S substituting for Al at the coincidence interface of Al-terminated θ-CuAl2(001) with O-terminated α-quartz SiO2(0001) (one solute atom per 1.08 nm², matched at 3:5 surface cells, rotated by 15°, SiO2 strained by 3.5% and -0.4%) was studied in RPBE (remark: the same calculation in r2SCAN missed its lab check; an idealized interface, with no sites tried inside the SiO2; the partner has distorted; the fracture surfaces are metastable; the conductor would break within itself first; the bare oxygen-rich face may have a lower form), where its ΔW<sub>sep</sub> per solute atom (Rice-Wang), solute on the CuAl<sub>2</sub> fracture surface, negative for embrittlement equals -0.39 eV. Within DFT-r2SCAN, Th in the symmetric tilt Σ3(111)/[1-10] GB of fcc Ir (one solute atom per 0.77 nm²) (remark: only its sign was checked against measurements) is found to have a Rice-Wang strengthening energy per solute atom (positive = strengthening, negative = embrittling), solute in its most stable site on either fracture surface of -4.16 eV and a solute-induced change in work of separation, with the solute at its most stable site on either fracture surface of -0.87 J m-2. S at the Σ7 (321)[-111] STGB of bcc Mo (one solute atom per 0.93 nm²) was studied in RPBE (remark: only its sign in r2SCAN was checked against measurements), where its Rice-Wang strengthening energy per solute atom (positive = strengthening, negative = embrittling), solute in its most stable site on either fracture surface equals -2.05 eV. Within DFT-PBEsol, C in the symmetric tilt Σ3(111)/[1-10] GB of fcc Cu (one solute atom per 0.66 nm²) (remark: only its sign in r2SCAN was checked against measurements) is found to have a Rice-Wang strengthening energy per solute atom (positive = strengthening, negative = embrittling), solute in its most stable site on either fracture surface of -0.25 eV.